First-principles data

At the DFT (r2SCAN) level, a free-standing 3.21 nm thick (001) film of Al3Ti in I4/mmm (D022 structure, 15 atomic layers, both faces Al-terminated, 300 K, current along [010], by projection on atomic spheres) shows a fraction of the ballistic conductance carried by layer 7 from the top (Al) of 1.6 % and a relative contribution of atomic layer 8 from the top (aluminum and titanium) to the ballistic conductance of 14.7 %. At the DFT (r2SCAN) level, an unsupported 1.11-nm-thick nanosheet with (001) faces, made of orthorhombic NiSi (nickel monosilicide) in Pnma (conduction along [010] at 300 K, partitioned by atomic-sphere projection weights, slab of 16 atomic layers cleaved to leave Si 0.59 Å above the underlying Ni plane on each face, ordered array of 5.9 H adatoms per nm² on the upper face) shows a fraction of the ballistic conductance carried by the adsorbed H atoms of 0.3 %, a fraction of the ballistic conductance carried by layer 1 from the top (Si) of 2.7 %, a fraction of the ballistic conductance carried by layer 2 from the top (Ni) of 11.4 %, a fraction of the ballistic conductance carried by layer 3 from the top (Ni) of 7.4 %, a fraction of the ballistic conductance carried by layer 4 from the top (Si) of 1.9 % and a fraction of the ballistic conductance carried by layer 5 from the top (Si) of 2.2 %.